First-principles data

* alpha-gallium nitride, substitutional As impurity at the N site: r2SCAN with HSE06 band edges zero-phonon line for electron capture in charge state +1 2.41 eV, E_rel (e⁻ capture at q = +1) 0.39 eV, average phonon energy ⟨ħω⟩ for electron trapping at a defect of charge +1 61 meV, lower bound on the electron–phonon coupling strength (Huang–Rhys S) for electron capture at defect charge +1 6.3, classical electron capture barrier for charge state +1 2.63 eV, emission FWHM at 300 K for electron capture in charge state +1 0.40 eV
* bixbyite indium oxide, substitutional Pd impurity at the In site, on the 8a site with 6 O neighbours at a mean 2.18 Å: DD-RSH-CAM E_ZPL (hole capture, initial charge 0) 2.72 eV, reorganization energy for hole capture by the q = 0 defect 1.29 eV, average vibrational quantum for hole capture by a center of charge 0 53 meV, HR factor S, lower limit (h⁺ capture, charge state 0) 24.4, classical barrier ΔE_b for non-radiative hole capture in the 0 charge state 0.40 eV, PL band maximum ħω_max for radiative capture of a VBM hole in charge state 0 1.43 eV